Relaxed structures from a DFT study of interstitial H near the interface of amorphous HfO2 on amorphous In2O3

They can include metastable forms and reference structures, such as a clean host or a free molecule. Learned potentials proposed many of the starting structures, and made any amorphous part.

A periodic cell (HHf40In52O158, charge -1), relaxed in r2SCAN:
251
Lattice="11 0 0 0 11 0 0 0 26.2338" pbc="T T T"
O 10.906 9.511 0.024
O 9.532 7.171 0.247
Hf 7.724 8.199 0.194
O 5.883 9.514 0.216
Hf 5.531 5.552 0.312
O 0.017 4.612 0.402
In 9.864 0.267 0.604
O 1.092 0.843 0.578
In 1.809 5.761 0.62
O 3.881 6.555 0.588
O 7.754 0.903 0.731
O 2.733 3.725 0.996
O 2.843 9.679 1.136
In 5.751 0.386 1.363
In 0.78 2.947 1.428
In 4.423 8.369 1.545
O 3.791 1.302 1.579
O 6.508 7.289 1.693
O 8.688 9.363 1.66
O 9.927 2.012 1.87
In 10.703 8.356 1.932
In 7.949 2.888 2.033
O 5.573 4.669 2.087
O 1.48 7.275 2.148
In 2.15 0.158 2.462
O 6.103 2.059 2.622
In 4.186 3.114 2.678
O 1.008 4.763 2.901
O 8.239 4.729 3.07
O 5.629 10.116 3.112
O 0.218 10.192 3.101
O 1.381 1.957 3.291
In 7.495 9.129 3.318
In 6.478 5.96 3.477
O 4.28 7.504 3.494
In 10.153 5.344 3.645
O 9.94 7.453 3.739
In 2.369 6.458 3.837
In 10.296 1.401 3.89
O 8.259 1.968 4.051
O 3.487 4.55 4.171
In 6.328 0.936 4.519
O 2.701 10.523 4.488
O 4.301 2.038 4.588
O 7.121 7.587 4.571
O 10.421 3.404 4.733
In 1.569 3.608 4.671
O 7.913 10.419 4.879
In 4.284 9.035 4.98
In 0.832 9.595 5.089
O 6.403 5.012 5.422
O 2.27 8.033 5.365
In 8.3 3.555 5.48
O 1.238 5.578 5.588
O 10.707 0.448 5.68
O 9.232 5.459 5.715
In 8.923 7.485 5.699
In 4.792 3.705 5.792
O 5.126 10.779 6.038
In 3.203 0.871 6.091
O 6.674 2.387 6.156
O 1.811 2.531 6.438
O 10.362 8.848 6.462
In 8.995 10.525 6.619
O 4.671 7.964 6.788
In 2.616 6.694 7.047
In 10.749 4.869 7.068
O 4.153 5.166 7.22
In 6.006 6.268 7.185
O 7.595 7.807 7.302
O 4.217 2.319 7.422
O 9.638 3.001 7.389
In 0.323 1.508 7.529
O 1.861 10.833 7.52
In 5.981 1.264 7.756
O 7.428 10.739 7.996
O 1.584 4.964 8.153
In 5.874 9.158 8.189
O 10.131 6.442 8.325
O 10.131 10.985 8.399
In 2.97 3.534 8.54
O 7.335 4.957 8.591
O 1.706 7.638 8.645
In 0.285 9.119 8.595
O 4.615 10.858 8.851
In 8.278 6.952 9.161
O 5.915 7.227 9.166
O 1.516 2.072 9.35
In 8.665 3.317 9.308
In 2.596 0.206 9.535
O 6.612 2.228 9.539
O 9.516 8.726 9.732
In 0.72 5.968 9.761
O 10.428 4.248 9.872
In 8.603 10.679 9.988
O 4.054 4.052 10.206
In 6.052 4.371 10.2
O 6.584 9.655 10.289
O 1.304 9.876 10.459
O 9.37 1.665 10.609
In 5.56 0.517 10.68
In 0.354 2.842 11.065
In 5.71 7.79 11.202
O 3.631 0.897 11.271
O 7.818 4.112 11.333
O 7.903 7.105 11.257
O 3.576 7.31 11.258
O 1.633 4.673 11.486
O 0.442 7.066 11.496
O 5.725 5.717 11.836
In 9.647 8.141 11.85
In 2.01 8.5 11.882
In 3.622 5.291 11.967
O 6.895 0.756 12.134
O 9.011 10.144 12.07
In 8.249 2.374 12.354
O 1.056 1.569 12.691
O 10.232 3.603 12.823
In 3.173 2.062 12.925
In 7.639 5.684 12.931
In 0.192 5.439 12.999
O 5.778 8.795 13.08
O 4.477 3.598 13.165
In 10.573 10.967 13.203
O 0.189 8.995 13.308
In 7.268 10.168 13.411
O 9.447 6.725 13.469
O 3.119 8.946 13.588
H 7 2.393 13.732
O 9.352 1.506 13.965
O 3.825 6.014 14.106
O 1.527 4.018 14.242
O 6.265 6.5 14.524
O 3.702 0.941 14.565
Hf 0.171 2.609 14.582
O 7.381 4.32 14.681
Hf 4.647 7.983 14.67
Hf 5.293 4.484 14.845
O 0.722 6.48 14.754
O 8.719 9.264 14.78
In 2.284 10.37 14.816
O 0.545 0.503 15.073
O 6.9 0.384 15.155
Hf 10.444 8.06 15.156
Hf 7.929 2.364 15.457
Hf 2.345 5.553 15.538
O 9.781 3.635 15.638
O 1.19 8.836 15.769
O 6.157 8.59 15.91
O 3.557 3.927 15.96
Hf 4.937 0.655 16.201
O 5.887 2.676 16.163
O 3.824 9.805 16.187
O 9.21 6.602 16.261
O 3.368 7.199 16.294
Hf 7.141 6.948 16.429
O 9.128 0.967 16.547
Hf 8.096 10.21 16.547
O 0.953 2.398 16.569
O 5.677 5.469 16.734
O 10.091 9.562 16.967
Hf 9.389 4.767 17.234
Hf 0.069 0.75 17.377
O 8.027 3.299 17.426
O 1.681 5.088 17.388
Hf 2.357 8.579 17.377
O 6.265 10.83 17.524
O 3.674 1.235 17.631
Hf 2.564 3.151 17.652
O 7.86 8.438 17.768
O 1.54 10.443 17.908
Hf 6.247 4.054 17.966
O 0.675 7.546 18.14
O 7.647 5.685 18.225
O 4.405 3.501 18.545
O 10.571 4.487 18.782
Hf 9.962 8.667 18.819
O 8.469 10.452 18.827
O 10.096 1.577 19.031
O 1.501 1.712 18.965
Hf 6.571 9.722 19.133
O 3.194 9.07 19.231
Hf 2.925 0.197 19.364
Hf 1.192 5.872 19.356
O 5.843 7.877 19.384
O 2.126 3.936 19.637
O 3.144 6.3 19.572
O 9.086 7.221 19.896
O 4.966 10.77 19.912
Hf 0.238 2.969 20.112
O 6.157 4.502 20.064
Hf 7.167 6.436 20.184
O 10.506 9.935 20.264
Hf 8.946 0.645 20.426
Hf 4.097 3.717 20.511
Hf 4.038 7.684 20.523
O 7.211 1.832 20.597
O 0.526 7.464 20.667
O 3.676 1.753 20.782
O 7.185 10.274 21.063
O 0.289 4.96 21.183
O 1.947 10.784 21.215
O 9.588 2.533 21.327
O 8.429 5.181 21.302
Hf 5.624 0.819 21.528
O 5.508 6.664 21.522
Hf 0.869 9.136 21.743
Hf 7.457 3.525 21.821
Hf 9.907 6.577 21.835
O 1.095 2.513 21.991
O 3.208 4.762 21.985
O 7.823 7.644 21.978
O 5.381 2.899 22.141
O 2.806 8.078 22.064
O 9.335 0.163 22.37
O 10.034 8.566 22.65
O 4.272 10.965 22.732
Hf 2.478 1.096 22.821
Hf 8.061 9.594 22.877
Hf 1.323 4.487 23.017
O 6.486 4.796 23.226
O 0.634 6.487 23.243
Hf 10.247 1.828 23.269
Hf 6.547 6.814 23.376
O 6.804 0.34 23.52
O 8.219 2.786 23.492
Hf 4.456 4.428 23.612
O 6.191 8.845 23.641
O 0.819 0.631 23.802
O 3.012 2.848 23.819
O 1.183 9.063 23.833
O 9.173 6.328 23.886
O 10.754 3.701 24
O 4.611 6.455 24.013
Hf 2.66 7.336 24.024
O 2.518 5.262 24.502
Hf 5.059 10.328 24.53
Hf 10.496 7.906 24.688
O 8.615 9.065 24.803
O 3.148 0.445 24.873
O 3.561 8.94 24.9
O 9.388 1.153 25.009
Hf 7.461 1.8 25.093
In 9.419 4.81 25.339
O 4.975 3.93 25.521
O 6.901 6.594 25.45
O 5.502 1.175 25.567
O 1.314 7.418 25.626
Hf 1.832 10.08 25.592
In 3.55 2.267 25.873
O 7.88 3.615 26.177

A periodic cell (HHf40In52O158, charge -1), relaxed in r2SCAN:
251
Lattice="11 0 0 0 11 0 0 0 26.2338" pbc="T T T"
O 10.881 9.481 0.019
Hf 7.713 8.143 0.223
O 5.841 9.468 0.25
Hf 5.561 5.498 0.331
O 9.522 7.139 0.264
O 10.996 4.57 0.412
O 3.881 6.473 0.537
In 9.834 0.224 0.63
O 1.06 0.824 0.563
In 1.803 5.705 0.611
O 7.732 0.85 0.738
O 2.718 3.682 0.993
O 2.804 9.676 1.11
In 5.727 0.34 1.393
In 0.759 2.903 1.416
In 4.331 8.299 1.464
O 3.778 1.274 1.597
O 6.483 7.2 1.654
O 8.662 9.315 1.69
O 9.892 1.973 1.89
In 10.724 8.313 1.917
In 7.923 2.869 2.051
O 5.578 4.605 2.099
O 1.527 7.257 2.104
In 2.119 0.139 2.452
O 6.098 2.01 2.635
In 4.187 3.07 2.709
O 1.022 4.758 2.896
O 8.277 4.762 2.93
O 0.207 10.159 3.069
O 5.602 10.136 3.204
O 1.359 1.94 3.268
O 4.254 7.493 3.427
In 7.462 9.156 3.351
In 6.522 5.909 3.454
In 10.151 5.301 3.628
In 2.358 6.433 3.826
O 10.064 7.424 3.758
In 10.266 1.412 3.914
O 8.223 2.014 4.106
O 3.494 4.508 4.173
O 7.198 7.535 4.514
O 2.676 10.533 4.485
In 6.321 0.953 4.591
O 4.346 2.011 4.652
O 10.417 3.393 4.728
In 1.568 3.589 4.658
In 4.227 9.036 4.887
O 7.865 10.428 4.932
In 0.804 9.568 5.055
O 2.253 8.016 5.333
O 6.461 4.952 5.392
In 8.297 3.55 5.579
O 1.279 5.55 5.603
O 10.644 0.41 5.668
O 9.271 5.445 5.706
In 9.004 7.468 5.66
In 4.776 3.713 5.854
In 3.187 0.861 6.114
O 5.082 10.712 6.156
O 1.764 2.428 6.341
O 6.657 2.365 6.26
O 10.386 8.854 6.478
O 4.678 7.942 6.656
In 8.947 10.466 6.674
In 2.66 6.65 7.038
In 10.803 4.903 7.088
In 6.074 6.338 7.126
O 4.26 5.253 7.159
O 7.646 7.892 7.198
O 9.609 3.077 7.403
In 0.263 1.534 7.475
O 4.135 2.343 7.508
O 1.85 10.813 7.553
In 5.941 1.357 7.913
In 5.739 9.3 7.919
O 7.372 10.758 8.086
O 1.656 4.9 8.175
O 10.166 6.488 8.313
O 10.093 0.038 8.38
O 7.344 5.142 8.578
O 1.747 7.654 8.609
In 0.379 9.206 8.573
In 2.975 3.438 8.883
O 4.681 10.858 9.009
In 8.32 7.13 9.102
O 6.005 7.601 9.135
O 1.309 2.082 9.297
In 8.68 3.445 9.326
In 2.629 0.33 9.497
O 6.611 2.405 9.604
In 0.785 6.012 9.74
O 9.588 8.836 9.719
O 10.443 4.342 9.923
O 4.084 4.699 10.015
In 8.609 10.775 9.997
In 6.07 4.529 10.182
O 1.394 9.986 10.449
O 9.322 1.772 10.629
O 3.625 1.911 10.586
O 6.689 9.98 10.836
In 5.478 0.74 10.882
In 0.33 2.869 11.076
O 7.951 7.275 11.203
In 5.717 7.969 11.194
O 7.863 4.263 11.287
O 3.611 7.451 11.341
O 1.675 4.716 11.488
O 0.494 7.148 11.462
O 5.772 5.873 11.83
In 9.71 8.255 11.829
In 2.017 8.607 11.892
In 3.663 5.417 11.986
O 9.045 10.28 12.07
H 4.101 0.143 12.188
In 8.268 2.573 12.405
O 6.721 1.192 12.458
O 1.077 1.601 12.71
In 3.295 1.914 12.744
O 10.246 3.666 12.837
In 7.709 5.831 12.774
In 0.258 5.51 12.975
O 4.37 3.645 13.115
O 5.843 8.677 13.218
In 7.193 10.27 13.209
In 10.536 0.038 13.271
O 0.213 9.078 13.295
O 9.528 6.779 13.426
O 3.095 9.066 13.619
O 9.284 1.581 13.993
O 7.183 3.507 14.134
O 4.003 6.076 14.195
O 1.47 4.117 14.3
O 3.64 1.076 14.641
Hf 0.161 2.686 14.584
O 6.745 6.025 14.607
O 0.828 6.575 14.725
Hf 4.532 8.11 14.731
O 8.723 9.286 14.694
Hf 5.354 4.333 14.78
In 2.257 10.478 14.859
O 6.892 0.383 15.135
O 0.501 0.576 15.119
Hf 10.457 8.077 15.133
Hf 2.413 5.559 15.542
Hf 7.942 2.243 15.584
O 9.69 3.655 15.627
O 1.193 8.904 15.762
O 3.571 3.896 15.942
O 6.163 8.442 15.884
O 3.873 9.795 16.108
Hf 4.928 0.66 16.2
O 5.896 2.641 16.241
O 9.261 6.567 16.284
Hf 7.159 6.854 16.445
O 3.343 7.231 16.35
Hf 8.08 10.104 16.475
O 9.126 0.869 16.581
O 0.893 2.466 16.604
O 5.689 5.386 16.705
O 10.059 9.455 16.918
Hf 9.412 4.76 17.27
Hf 0.075 0.778 17.388
O 8.038 3.268 17.443
O 1.715 5.096 17.384
Hf 2.277 8.563 17.402
O 6.259 10.753 17.48
O 3.668 1.207 17.641
Hf 2.566 3.156 17.642
O 7.86 8.4 17.766
O 1.531 10.458 17.892
Hf 6.238 4.017 17.985
O 7.656 5.639 18.241
O 0.659 7.528 18.152
O 4.398 3.476 18.555
O 10.6 4.471 18.797
Hf 9.906 8.646 18.802
O 8.478 10.41 18.828
O 10.083 1.57 19.039
O 1.498 1.704 18.962
Hf 6.575 9.697 19.118
O 3.176 9.071 19.222
Hf 2.926 0.186 19.374
Hf 1.204 5.851 19.377
O 5.846 7.856 19.378
O 2.131 3.922 19.641
O 3.146 6.298 19.58
O 9.075 7.196 19.904
O 4.973 10.748 19.908
Hf 0.242 2.945 20.131
O 6.145 4.477 20.08
Hf 7.156 6.41 20.207
O 10.5 9.901 20.255
Hf 8.949 0.607 20.433
Hf 4.096 3.684 20.524
Hf 4.036 7.689 20.521
O 7.212 1.801 20.599
O 0.527 7.421 20.68
O 3.668 1.721 20.791
O 7.187 10.241 21.064
O 0.288 4.919 21.194
O 1.932 10.761 21.217
O 9.59 2.493 21.344
O 8.433 5.141 21.296
Hf 5.631 0.781 21.539
O 5.493 6.655 21.514
Hf 0.855 9.106 21.738
Hf 7.456 3.492 21.831
Hf 9.907 6.537 21.843
O 1.095 2.477 21.999
O 3.201 4.727 21.987
O 7.812 7.599 21.992
O 5.381 2.858 22.149
O 2.798 8.066 22.062
O 9.333 0.122 22.38
O 10.021 8.527 22.649
O 4.265 10.929 22.732
Hf 2.478 1.066 22.824
Hf 8.052 9.558 22.886
Hf 1.321 4.447 23.028
O 6.472 4.778 23.207
O 0.643 6.453 23.232
Hf 10.238 1.788 23.287
Hf 6.511 6.796 23.382
O 6.792 0.312 23.521
O 8.211 2.755 23.505
Hf 4.448 4.399 23.62
O 6.167 8.825 23.638
O 0.819 0.593 23.818
O 3.005 2.82 23.82
O 1.163 9.029 23.831
O 9.197 6.28 23.895
O 10.752 3.658 24.011
O 4.582 6.434 23.983
Hf 2.636 7.305 24.022
O 2.512 5.225 24.508
Hf 5.038 10.298 24.54
Hf 10.48 7.865 24.693
O 8.584 9.01 24.808
O 3.145 0.428 24.87
O 3.534 8.913 24.909
O 9.374 1.114 25.022
Hf 7.446 1.76 25.107
In 9.402 4.76 25.346
O 6.9 6.551 25.431
O 4.985 3.888 25.515
O 5.492 1.129 25.584
O 1.286 7.363 25.62
Hf 1.793 10.084 25.565
In 3.553 2.242 25.883
O 7.853 3.576 26.179

A periodic cell (HHf40In52O158, charge -1), relaxed in r2SCAN:
251
Lattice="11 0 0 0 11 0 0 0 26.2338" pbc="T T T"
O 10.872 9.507 0.018
Hf 7.709 8.146 0.242
Hf 5.567 5.501 0.329
O 9.516 7.181 0.298
O 5.812 9.485 0.279
O 10.96 4.57 0.394
O 3.867 6.453 0.532
O 1.042 0.859 0.567
In 1.78 5.692 0.594
In 9.818 0.24 0.669
O 7.718 0.865 0.755
O 2.699 3.685 0.989
O 2.771 9.712 1.111
In 5.716 0.356 1.416
In 0.732 2.916 1.405
In 4.278 8.305 1.4
O 3.769 1.294 1.611
O 6.46 7.195 1.631
O 8.643 9.358 1.697
O 9.866 2.002 1.924
In 10.718 8.346 1.913
In 7.902 2.921 2.052
O 5.595 4.616 2.102
O 1.518 7.279 2.059
In 2.098 0.177 2.457
O 6.101 2.029 2.653
In 4.197 3.096 2.693
O 1.001 4.78 2.853
O 8.272 4.835 2.867
O 0.189 10.199 3.051
O 1.328 1.976 3.28
O 5.62 10.216 3.269
In 6.527 5.968 3.44
O 4.243 7.562 3.391
In 7.489 9.251 3.388
In 10.135 5.361 3.573
In 2.365 6.494 3.77
O 10.064 7.485 3.766
In 10.242 1.514 3.964
O 8.219 2.144 4.136
O 3.512 4.554 4.139
O 7.187 7.604 4.499
O 2.652 10.62 4.504
In 6.319 1.006 4.618
In 1.608 3.633 4.611
O 4.329 2.046 4.655
O 10.462 3.498 4.804
In 4.213 9.108 4.853
In 0.76 9.642 5.04
O 7.9 10.539 4.957
O 2.22 8.106 5.257
O 6.408 5.039 5.4
O 1.313 5.634 5.503
In 8.242 3.625 5.637
O 9.186 5.516 5.601
O 10.648 0.495 5.698
In 8.976 7.543 5.68
In 4.786 3.747 5.831
In 3.195 0.912 6.148
O 5.056 10.709 6.191
O 6.636 2.402 6.273
O 1.812 2.581 6.398
O 10.354 8.942 6.479
O 4.592 7.965 6.632
In 8.911 10.537 6.752
In 10.795 4.938 6.853
In 2.631 6.788 6.953
In 6.001 6.41 7.138
O 4.159 5.244 7.192
O 7.583 8.068 7.164
O 9.666 3.181 7.423
In 0.286 1.617 7.496
O 4.18 2.364 7.5
O 1.845 10.926 7.588
In 5.678 9.396 7.942
In 5.988 1.468 8.04
O 1.547 5.067 8.073
O 9.999 6.439 8.143
O 7.344 10.825 8.183
O 10.065 0.166 8.417
O 7.324 5.298 8.511
O 1.637 7.769 8.486
In 2.944 3.668 8.557
In 0.359 9.395 8.569
In 8.245 7.258 9.034
O 4.668 0.014 9.103
O 5.885 7.624 9.055
O 1.46 2.217 9.286
O 6.901 2.644 9.421
In 8.838 3.606 9.36
In 0.58 6.196 9.518
In 2.611 0.424 9.574
O 9.571 8.905 9.684
O 4.122 4.295 10.086
In 6.135 4.513 10.098
O 10.565 4.467 10.152
In 8.483 10.944 10.166
O 1.411 9.96 10.411
O 9.509 1.861 10.602
O 6.53 9.792 10.816
In 0.404 2.771 11.114
O 7.977 7.256 11.128
In 5.279 0.485 11.204
In 5.659 7.89 11.153
O 3.425 1.355 11.287
O 7.931 4.334 11.287
O 3.561 7.337 11.271
O 0.548 7.039 11.39
O 5.78 5.83 11.729
In 9.746 8.225 11.733
O 7.168 1.056 11.82
O 1.867 4.328 11.78
In 2.017 8.569 11.844
In 3.726 5.325 11.944
O 8.949 10.138 12.148
In 8.367 2.629 12.382
In 7.698 5.891 12.728
O 0.889 1.491 12.843
In 0.293 5.395 12.809
O 10.262 3.631 12.919
H 5.152 10.846 12.981
In 2.889 2.38 13.088
O 4.503 3.646 13.142
O 5.965 8.363 13.243
O 0.261 8.991 13.201
In 7.025 10.218 13.154
O 9.583 6.757 13.354
O 3.155 9.053 13.532
In 10.319 10.828 13.544
O 9.233 1.542 14.021
O 7.15 3.343 14.07
O 4.075 6.027 14.198
O 1.602 3.835 14.365
O 3.554 1.075 14.643
O 6.912 5.876 14.64
O 0.926 6.387 14.553
Hf 0.101 2.574 14.652
Hf 4.535 8.049 14.708
Hf 5.439 4.284 14.799
O 8.962 9.271 14.827
In 2.221 10.423 14.768
Hf 10.509 7.83 15
O 6.924 0.319 15.085
O 0.468 0.482 15.222
Hf 2.479 5.459 15.52
Hf 7.922 2.208 15.593
O 9.641 3.628 15.635
O 1.128 8.798 15.708
O 6.147 8.341 15.887
O 3.633 3.839 15.964
O 3.844 9.753 16.045
Hf 4.897 0.617 16.154
O 5.905 2.596 16.244
O 9.348 6.519 16.266
O 3.325 7.18 16.313
Hf 7.208 6.824 16.453
Hf 8.171 10.117 16.538
O 9.12 0.908 16.607
O 0.86 2.424 16.656
O 5.713 5.382 16.717
O 10.169 9.718 17.2
Hf 9.409 4.706 17.287
Hf 2.283 8.542 17.349
O 1.734 5.054 17.359
O 6.244 10.681 17.424
Hf 0.071 0.68 17.455
O 8.018 3.241 17.479
O 3.694 1.178 17.632
Hf 2.559 3.088 17.636
O 7.976 8.383 17.727
O 1.644 10.436 17.847
Hf 6.232 4.005 18.002
O 0.682 7.495 18.132
O 7.683 5.628 18.249
O 4.398 3.44 18.565
O 10.611 4.441 18.8
Hf 9.989 8.615 18.873
O 8.388 10.438 18.884
O 1.502 1.635 18.999
O 10.072 1.547 19.078
Hf 6.541 9.69 19.111
O 3.21 9.014 19.187
Hf 2.942 0.143 19.367
Hf 1.215 5.815 19.352
O 5.867 7.824 19.359
O 2.122 3.877 19.625
O 3.159 6.231 19.598
O 9.049 7.19 19.943
O 4.973 10.754 19.898
Hf 0.24 2.913 20.137
O 6.141 4.471 20.087
Hf 7.156 6.398 20.22
O 10.503 9.921 20.29
Hf 8.919 0.607 20.459
Hf 4.089 3.669 20.523
Hf 4.032 7.653 20.509
O 7.198 1.803 20.628
O 0.493 7.442 20.624
O 3.67 1.705 20.81
O 7.135 10.226 21.103
O 0.297 4.917 21.181
O 1.954 10.723 21.22
O 8.435 5.129 21.32
O 9.582 2.492 21.37
O 5.488 6.653 21.517
Hf 5.62 0.775 21.551
Hf 9.905 6.53 21.844
Hf 0.861 9.089 21.751
Hf 7.45 3.489 21.857
O 1.093 2.459 21.999
O 3.196 4.716 21.986
O 7.801 7.59 22.024
O 2.792 8.046 22.048
O 5.373 2.859 22.168
O 9.306 0.12 22.408
O 10.014 8.522 22.656
O 4.262 10.914 22.744
Hf 2.481 1.059 22.816
Hf 8.034 9.551 22.898
Hf 1.322 4.445 23.013
O 6.466 4.784 23.223
O 0.666 6.464 23.19
Hf 10.235 1.776 23.301
Hf 6.482 6.805 23.392
O 8.214 2.772 23.538
O 6.782 0.317 23.554
Hf 4.44 4.392 23.621
O 6.149 8.829 23.666
O 0.821 0.579 23.821
O 3 2.814 23.818
O 1.161 9.026 23.835
O 9.231 6.274 23.917
O 10.76 3.649 24.001
O 4.56 6.432 23.983
Hf 2.619 7.299 24.022
O 2.495 5.22 24.507
Hf 5.026 10.304 24.561
Hf 10.463 7.87 24.703
O 8.57 9.009 24.819
O 3.14 0.435 24.872
O 3.515 8.91 24.935
O 9.376 1.127 25.05
Hf 7.435 1.75 25.12
In 9.38 4.714 25.31
O 6.902 6.557 25.427
O 4.969 3.891 25.52
O 5.477 1.136 25.607
O 1.258 7.343 25.609
Hf 1.771 10.108 25.555
In 3.539 2.249 25.884
O 7.818 3.586 26.181

A periodic cell (HHf40In52O158, charge -1), relaxed in r2SCAN:
251
Lattice="11 0 0 0 11 0 0 0 26.2338" pbc="T T T"
Hf 7.71 8.145 0.225
O 5.831 9.49 0.239
Hf 5.565 5.514 0.309
O 9.521 7.159 0.26
O 10.972 4.581 0.386
O 3.87 6.474 0.493
O 1.037 0.86 0.561
In 1.791 5.695 0.594
In 9.822 0.242 0.685
O 7.718 0.858 0.743
O 2.694 3.694 0.978
O 2.78 9.717 1.099
In 5.711 0.366 1.396
In 0.726 2.923 1.406
In 4.294 8.314 1.403
O 3.765 1.306 1.593
O 6.444 7.2 1.583
O 8.662 9.352 1.647
O 9.851 2.025 1.927
In 10.737 8.343 1.883
O 1.54 7.279 2.045
In 7.894 2.969 2.063
O 5.591 4.619 2.074
In 2.101 0.184 2.455
O 6.108 2.034 2.636
In 4.203 3.099 2.686
O 0.986 4.776 2.862
O 8.239 4.881 2.891
O 0.185 10.2 3.008
O 5.577 10.199 3.211
O 1.31 1.981 3.282
In 7.476 9.306 3.323
In 6.439 6.012 3.433
O 4.287 7.506 3.379
In 10.12 5.374 3.571
O 10.082 7.497 3.732
In 2.377 6.483 3.755
In 10.223 1.545 3.976
O 8.211 2.206 4.149
O 3.518 4.556 4.129
O 7.144 7.665 4.437
O 2.648 10.621 4.493
In 6.322 1.038 4.608
In 1.619 3.628 4.607
O 4.337 2.051 4.65
In 4.223 9.101 4.815
O 10.462 3.527 4.863
O 7.922 10.584 4.886
In 0.75 9.619 4.992
O 2.235 8.107 5.218
O 6.394 5.068 5.4
O 1.346 5.637 5.514
In 8.226 3.689 5.645
O 9.201 5.578 5.64
In 8.923 7.604 5.576
O 10.686 0.515 5.7
In 4.777 3.755 5.831
In 3.191 0.907 6.145
O 5.075 10.718 6.146
O 6.651 2.446 6.3
O 1.827 2.611 6.421
O 10.342 8.928 6.473
O 4.585 7.952 6.628
In 8.955 10.586 6.678
In 10.818 4.928 6.816
In 2.64 6.792 6.918
O 7.561 7.96 7.135
O 4.137 5.237 7.219
In 5.984 6.387 7.151
In 0.309 1.661 7.527
O 4.183 2.364 7.5
O 9.682 3.22 7.535
O 1.87 10.967 7.642
In 5.666 9.409 7.857
In 5.999 1.451 7.994
O 1.497 5.048 8.113
O 7.383 10.81 8.115
O 10.101 0.178 8.409
O 9.826 6.076 8.434
O 1.586 7.755 8.428
In 2.95 3.683 8.543
In 0.429 9.453 8.524
O 7.204 5.2 8.596
In 8.186 7.311 9.052
O 5.953 7.739 9.109
O 4.682 10.97 9.074
O 1.486 2.217 9.379
In 8.984 4.077 9.369
In 0.624 6.24 9.547
In 2.677 0.424 9.646
O 9.632 8.855 9.632
O 6.458 2.35 9.798
In 8.623 10.885 10.001
O 4.037 4.372 10.128
In 6.057 4.422 10.189
O 1.373 10.01 10.439
O 10.669 4.595 10.503
O 9.351 1.9 10.623
O 6.687 10.044 10.922
In 5.531 0.828 10.973
In 0.315 2.705 11.12
O 7.963 7.37 11.179
In 5.726 8.055 11.178
O 7.915 4.323 11.281
O 3.632 7.488 11.286
O 0.631 7.103 11.418
O 3.549 1.155 11.477
O 5.8 5.93 11.715
In 9.799 8.264 11.708
O 1.954 4.311 11.883
In 2.054 8.66 11.865
In 3.741 5.482 11.958
O 9.075 10.261 12.055
In 8.295 2.596 12.407
O 6.735 1.204 12.597
In 0.253 5.377 12.718
In 7.701 5.903 12.721
O 0.921 1.507 12.811
In 2.878 2.584 12.931
O 10.244 3.6 12.985
O 4.582 3.726 13.124
O 5.877 8.688 13.248
O 0.256 9.014 13.237
In 7.253 10.263 13.225
O 9.584 6.766 13.307
In 10.488 10.947 13.384
H 4.13 0.535 13.644
O 3.156 9.153 13.576
O 9.239 1.515 14.038
O 7.266 3.549 14.163
O 4.035 6.101 14.184
O 3.751 1.013 14.402
O 1.649 3.785 14.412
O 0.876 6.341 14.53
O 6.799 6.074 14.586
Hf 0.107 2.6 14.679
Hf 4.555 8.108 14.734
Hf 5.459 4.354 14.796
O 8.873 9.249 14.803
In 2.187 10.379 14.902
Hf 10.488 7.83 14.957
O 6.947 0.325 15.182
O 0.506 0.502 15.204
Hf 2.461 5.49 15.503
Hf 7.946 2.238 15.599
O 9.684 3.637 15.687
O 1.117 8.731 15.741
O 6.127 8.409 15.942
O 3.655 3.883 15.96
O 3.9 9.829 16.03
O 5.92 2.613 16.232
O 9.319 6.531 16.234
Hf 5.014 0.606 16.251
O 3.322 7.225 16.321
Hf 7.205 6.873 16.448
O 9.153 0.942 16.629
Hf 8.206 10.142 16.551
O 0.885 2.415 16.679
O 5.737 5.412 16.707
O 10.186 9.725 17.178
Hf 9.409 4.74 17.306
O 1.729 5.078 17.347
Hf 2.23 8.482 17.423
Hf 0.086 0.695 17.482
O 8.024 3.263 17.488
O 6.289 10.741 17.505
O 3.689 1.206 17.581
Hf 2.571 3.128 17.632
O 7.976 8.406 17.737
O 1.683 10.434 17.793
Hf 6.24 4.028 17.997
O 7.683 5.656 18.245
O 0.634 7.479 18.161
O 4.413 3.443 18.559
O 10.615 4.445 18.805
Hf 9.958 8.646 18.88
O 8.433 10.42 18.906
O 1.515 1.624 19.008
O 10.086 1.552 19.091
O 3.188 9.022 19.208
Hf 6.574 9.678 19.156
Hf 2.95 0.141 19.373
Hf 1.204 5.812 19.383
O 5.87 7.827 19.356
O 2.135 3.884 19.615
O 3.142 6.273 19.551
O 9.056 7.2 19.938
O 4.982 10.74 19.898
Hf 0.255 2.912 20.147
O 6.152 4.471 20.077
Hf 7.164 6.396 20.227
O 10.537 9.931 20.284
Hf 8.931 0.623 20.476
Hf 4.109 3.656 20.525
Hf 4.037 7.65 20.514
O 7.208 1.801 20.621
O 0.51 7.43 20.648
O 3.686 1.698 20.791
O 7.15 10.229 21.101
O 0.307 4.911 21.182
O 1.972 10.725 21.21
O 8.448 5.127 21.303
O 9.592 2.499 21.374
O 5.493 6.647 21.506
Hf 5.629 0.773 21.561
Hf 0.878 9.089 21.753
Hf 7.465 3.488 21.855
Hf 9.91 6.532 21.853
O 1.107 2.461 21.994
O 3.207 4.72 21.962
O 7.805 7.594 22.008
O 2.804 8.041 22.049
O 5.382 2.854 22.157
O 9.316 0.123 22.409
O 10.024 8.528 22.645
O 4.262 10.914 22.732
Hf 2.485 1.059 22.821
Hf 8.042 9.555 22.904
Hf 1.331 4.443 23.02
O 6.472 4.785 23.195
O 0.666 6.458 23.197
Hf 10.236 1.783 23.319
Hf 6.5 6.805 23.39
O 6.783 0.319 23.534
O 8.215 2.764 23.53
Hf 4.448 4.399 23.611
O 6.153 8.829 23.642
O 0.823 0.582 23.814
O 3 2.823 23.801
O 1.176 9.029 23.825
O 9.223 6.28 23.89
O 10.76 3.66 23.998
O 4.578 6.436 23.974
Hf 2.634 7.304 24.03
O 2.517 5.222 24.49
Hf 5.035 10.305 24.557
Hf 10.476 7.876 24.694
O 8.573 9.004 24.801
O 3.144 0.444 24.86
O 3.524 8.919 24.921
O 9.382 1.129 25.053
Hf 7.44 1.765 25.134
In 9.383 4.757 25.329
O 6.926 6.538 25.404
O 4.978 3.893 25.499
O 5.479 1.145 25.585
O 1.268 7.344 25.601
Hf 1.777 10.116 25.557
In 3.539 2.261 25.877
O 7.828 3.595 26.175
O 10.874 9.506 26.217
